## hydroxylated monoclinic HfO2(-111), with 2.3 terminal OH and 2.3 bridging OH per nm², surface Hf atom (bonded to 6 O, and to N of the adsorbate; 1.8 Å below the adsorbate-free surface's top heavy atom) beside the adsorbed product of the step O-H* + O-Sn(NMe2)3* → (O)2Sn(NMe2)2* + HNMe2 (earlier: Sn(NMe2)4 binds at O-H and loses NMe2 as HNMe2), coverage 0.76 per nm²
HSE06 ΔSCF on r²SCAN+rVV10 geometries results
remark: its lab check passed, but had no case like this; its calibration, in a metal, may not carry over; the product may have lower forms; less sure for a transition metal in a compound
BE(Hf 4f7/2) relative to E_vac of the surface prior to adsorption (single-line experimental calibration): 21.40 eV